Formula	Symmetry	Theory	Refr. index	Refractive index anisotropy (Δn)
Mo1 O12 Rb6 W2	Fddd	r²SCAN, of the electrons alone, at long wavelengths	1.560	0.017
Ac2 Ge2 O9 Ti1	I222	r²SCAN, of the electrons alone, at long wavelengths	2.036	0.055
double perovskite Sr2ScTaO6	P21/c	r²SCAN, of the electrons alone, at long wavelengths	2.072	0.008
S2 Se1 Sn3	Ama2	r²SCAN, of the electrons alone, at long wavelengths	3.518	0.542